{"formula": "gadolinium gold selenide GdAuSe2", "sg": "#113", "xc": "r²SCAN", "Gd 5d electron count per atom (filled states)": 1.9, "Gd 4f electron count per atom (filled states)": 7.1, "Gd 4f-band center vs. VBM (occupied states) [eV]": -5.05, "Au 5d electron count per atom (filled states)": 9.7, "Au 5d-band center vs. VBM (occupied states) [eV]": -3.45, "Se 4p electron count per atom (filled states)": 4.6}
{"formula": "cobalt manganese germanide Co2MnGe", "sg": "#225", "xc": "r²SCAN", "Ge 4p electron count per atom (filled states)": 3.3, "occupied Ge 4p band center relative to the Fermi level [eV]": -4.65}